r2SCAN+rVV10//rev-vdW-DF2 predicts that FeB-type titanium monosilicide (Pnma) has a heat of formation of -0.83 eV atom⁻¹. When it is measured, the formation enthalpy is -159 kJ/mol.
one-shot HSE06 on r2SCAN+rVV10 orbitals and geometries gives a free-standing ($\bar{1}$01) slab of monoclinic (P21/c) Hf$_{0.5}$Zr$_{0.5}$O$_{2}$ with 8 cation layers (alternating planes of hafnium and zirconium, uptake of 2 H$_{2}$O per 35 Å² cell on each face) (remark: not checked against measurements; sensitive to the arrangement of H; the k-mesh can miss a band edge) an E$_{vac}$ − E$_{CBM}$(bulk) averaged over both faces of 1.88 eV.
HSE06 (relaxed in HSE06) predicts that the O-site N dopant in a-InGaZnO$_{4}$ (3 K/ps quench) (parent site O, CN = 4: Ga (1.85 Å), Zn (2.03, 2.07, 2.09 Å)) (remark: a learned potential made the glass; not checked against measurements, and a related check on crystals missed; one site in one model) has an energy of the oxygen vacancy filling reaction with half a molecule of N$_{2}$ (defect charge 0 unfilled and -1 filled, Fermi level at the conduction band minimum, negative if favoured) of -0.39 eV and an energy of the oxygen vacancy filling reaction with half a molecule of N$_{2}$ (defect charge +2 unfilled and -1 filled, Fermi level at the conduction band minimum, negative if favoured) of -0.08 eV.
HISS gives an interstitial carbon atom (C$_{\mathrm{i}}$) in β-trisilicon tetranitride (μ$_{tot}$(q = +1) = 1 μB, μ$_{tot}$(q = 0) = 2 μB, q = 0 in a metastable atomic configuration) (remark: from an extrapolated curve; such values missed their lab check) a relaxation energy in charge state 0, from the equilibrium geometry of charge state +1 of 3.40 eV.
ωB97X-D3(BJ) predicts that gaseous In(NH2NH)(CH3)2 has an electric dipole magnitude of 0.98 D.
r2SCAN + one-dimensional multiphonon theory with HSE06 coupling gives an interstitial boron atom (B$_{\mathrm{i}}$) in monoclinic hafnium(IV) oxide (μ$_{tot}$(q = +2) = 1 μB, μ$_{tot}$(q = +1) = 0 μB, q = +2 in a metastable atomic configuration) (remark: one charge is never the lowest (negative U); the host also self-traps holes; such values missed their lab check badly, and real capture can be far faster) a direct MPE hole capture cross section at 300 K (initial charge +1) of 1.2e-19 cm².
DD-PBE0 predicts that O at an interstitial site in amorphous In-Ga-Zn oxide (In:Ga:Zn = 3:2:1 at. ratio) (at a site where it rests at charge 0 as a peroxide ion, with O bonded to Ga at 1.89 Å, Ga at 2.06 Å, and O bonded to Ga at 2.08 Å, In at 2.15 Å, In at 2.34 Å) (remark: a learned potential made the glass; not checked against measurements, and a related check on crystals missed; one site in one model) has an E$_{CBM}$ - E(2-/0) of 1.03 eV and an E(2-/0) - E$_{VBM}$ of 2.37 eV.
r2SCAN+rVV10 predicts that the reaction Si-CH3 + HF → Si-F + CH4 of one molecule with one Si-CH3 bond in hydrogenated amorphous silicon carbon nitride (SiCN:H) with 39 at.% H (model composition Si$_{36}$N$_{22}$C$_{28}$H$_{54}$) (for a single Si–C bond of 1.87 Å chosen as representative, the attacked Si having 1 H and 3 C nearest neighbours and the leaving C having 3 H and 1 Si, at 105°, 113° and 114° to the bond) (remark: not checked against measurements; the glass is a bond-switching model) has an energy of the pre-reaction complex relative to the gas-phase molecule and the bare glass of -0.60 eV.
r2SCAN on r2SCAN+rVV10 geometries gives intact adsorbed H2S on adsorbate-free Mo(110) (surface coverage 0.89 nm⁻²) (remark: at best metastable, as a reacted form is lower) a work function of the adsorbate-covered surface of 4.04 eV.
r2SCAN+rVV10 predicts that HF-adsorbed hydroxylated hexagonal La$_{2}$O$_{3}$(0001) (3.3 HF nm⁻², rearranged OH termination) (in-plane supercell area: 1.20 nm2) (remark: a rebuilt layer, which a real surface needn't reach; from a provisional projection) has an ICOHP_avg,before of retained La–O back bonds for surface La that ends up bonded to 1 added F of -3.58 eV and a ⟨ICOHP⟩ of intact La–O backbonds, after modification, surface La with 1 added F of -3.43 eV.
HSE06-D3(BJ)//r2SCAN+rVV10 predicts that the reaction [C2H3O2]* + Ru(chd)(CO)3 → [C2H3O2]Ru(chd)(CO)2* + CO (Ru(chd)(CO)3 = tricarbonyl(1,3-cyclohexadiene)ruthenium) at a full inhibitor layer of acetic acid (bound by AcOH + OH* → C2H3O2* + H2O; 3.4 per nm²) on a-SiO$_{2}$ (4.1 OH/nm²) (1.45 nm² periodic slab model) (remark: not checked against measurements; one patch of a glass that a learned potential made; the slab has a lower form) has a reaction energy to the adsorbed products, relative to the separated reactants of 0.54 eV and a reaction energy to the fully separated products, referenced to the separated reactants of 0.86 eV.
HSE06 gives boron- and gadolinium-codoped wurtzite AlN, with 16.7% and 16.7% of cation sites occupied, respectively (fully relaxed Al$_{32}$B$_{8}$Gd$_{8}$N$_{48}$ supercell, one special quasi-random structure) a longitudinal acoustic velocity along c (open circuit) of 8.22 km s⁻¹.